{"compound": "Ag2Ca4GaZn", "space_group": "R-3m", "system": "(11-20)-oriented surface, 12.8 Å slab", "method": "GAM", "remark": "doubtful: it includes the strain energy of another functional's geometry", "E_surf [J/m²]": 0.69}
{"compound": "ordered Zr0.8Ti0.2Zn", "space_group": "P4/mmm", "system": "(110)-oriented surface, 6.9 Å slab", "method": "PET-OMAD-S (machine-learned potential)", "E_surf [J/m²]": 1.81}
{"compound": "CoCu4Pt", "space_group": "P-3m1", "system": "(11-20)-oriented surface, 7.8 Å slab", "method": "hybrid DFT (HSE06)", "remark": "doubtful: it includes the strain energy of another functional's geometry", "E_surf [J/m²]": 1.60}
{"compound": "SbZr2", "space_group": "I4/mmm", "system": "(100)-oriented surface, 10.2 Å slab", "method": "optB86b-vdW", "remark": "doubtful: it includes the strain energy of another functional's geometry", "E_surf [J/m²]": 1.75}
{"compound": "ordered Ta1.5Nb1.5Pt", "space_group": "R32", "system": "(10-10)-oriented surface, 10.5 Å slab", "method": "DFT (r2SCAN)", "E_surf [J/m²]": 2.67}
{"compound": "Br3FeTl", "space_group": "Pnma", "system": "(010)-oriented surface, 5.7 Å slab", "method": "DFT (r2SCAN)", "E_surf [J/m²]": 0.18}
{"compound": "Mg6PdRh2", "space_group": "P-3m1", "system": "(0001)-oriented surface, 16.9 Å slab", "method": "hybrid DFT (HSE06)", "remark": "doubtful: it includes the strain energy of another functional's geometry", "E_surf [J/m²]": 1.07}
{"compound": "Mo6NbW3", "space_group": "P2_1/m", "system": "(010)-oriented surface, 8.9 Å slab", "method": "hybrid DFT (HSE06)", "remark": "doubtful: it includes the strain energy of another functional's geometry", "E_surf [J/m²]": 3.37}
{"compound": "Co4Fe", "space_group": "R-3m", "system": "(0001)-oriented surface, 12.0 Å slab", "method": "SevenNet-l3i5 (machine-learned potential)", "E_surf [J/m²]": 2.47}
{"compound": "Ba4ClSbTe2", "space_group": "I4/mmm", "system": "(100)-oriented surface, 6.9 Å slab", "method": "DFT (PBEsol)", "E_surf [J/m²]": 0.29}
{"compound": "CHf4N", "space_group": "I4_1md", "system": "(110)-oriented surface, 5.3 Å slab", "method": "optB88-vdW", "remark": "doubtful: it includes the strain energy of another functional's geometry", "E_surf [J/m²]": 2.58}
{"compound": "CNNb2Ta2", "space_group": "P3m1", "system": "(11-20)-oriented surface, 6.2 Å slab", "method": "PET-MAD-S 1.6 (machine-learned potential)", "E_surf [J/m²]": 3.23}
{"compound": "Pb6Se5Te", "space_group": "C2/m", "system": "(010)-oriented surface, 13.1 Å slab", "method": "revTPSS", "remark": "doubtful: it includes the strain energy of another functional's geometry", "E_surf [J/m²]": 0.37}
{"compound": "LaCuIn2", "space_group": "Cmcm", "system": "(100) surface, 9.0 Å film", "method": "DFT (r2SCAN)", "E_surf [J/m²]": 1.08}
{"compound": "Sc3RhAu2", "space_group": "P4/mmm", "system": "(101) surface, 9.4 Å film", "method": "PET-OMat-S (machine-learned potential)", "E_surf [J/m²]": 1.32}
{"compound": "AgNiS2", "space_group": "P6_3/mmc", "system": "(11-20)-oriented surface, 6.6 Å slab", "method": "hybrid DFT (HSE06)", "remark": "doubtful: it includes the strain energy of another functional's geometry", "E_surf [J/m²]": 0.35}
{"compound": "Fe2HfSi2", "space_group": "Pbcm", "system": "(010)-oriented surface, 3.5 Å slab", "method": "DFT (r2SCAN)", "remark": "doubtful: it includes the strain energy of another functional's geometry", "E_surf [J/m²]": 2.42}
{"compound": "ErMn2Si2", "space_group": "I4/mmm", "system": "(100)-oriented surface, 3.8 Å slab", "method": "DFT (PBEsol)", "E_surf [J/m²]": 2.16}
{"compound": "B4FeHf", "space_group": "Cmmm", "system": "(110)-oriented surface, 11.1 Å slab", "method": "hybrid DFT (HSE06)", "remark": "doubtful: it includes the strain energy of another functional's geometry", "E_surf [J/m²]": 3.61}
{"compound": "HfTaSi", "space_group": "I4/mmm", "system": "(001) surface, 21.7 Å film", "method": "HSEsol", "remark": "doubtful: it includes the strain energy of another functional's geometry", "E_surf [J/m²]": 2.21}
{"compound": "CuNi4Pt5", "space_group": "P4/mmm", "system": "(110)-oriented surface, 7.6 Å slab", "method": "DFT (r2SCAN)", "E_surf [J/m²]": 2.20}
{"compound": "inverse Heusler CoFe2Ge", "system": "(110)-oriented surface, 4.0 Å slab", "method": "DFT (r2SCAN)", "E_surf [J/m²]": 1.79}
{"compound": "Ti2TaNi", "space_group": "P4/mmm", "system": "(110) surface, 6.3 Å film", "method": "DFT (PBEsol)", "E_surf [J/m²]": 2.28}
{"compound": "Ir2Rh", "space_group": "Immm", "system": "(001)-oriented surface, 4.0 Å slab", "method": "HISS", "remark": "doubtful: it includes the strain energy of another functional's geometry", "E_surf [J/m²]": 3.41}